Calculated properties

PBE+D3(BJ) gives In2GaAlP2As2 in Cm, #8 (remark: doubtful: it includes the strain energy of another functional's geometry) an E_rel (reference: Pm ordering, 62% unlike pairs) of 5.724 meV/atom.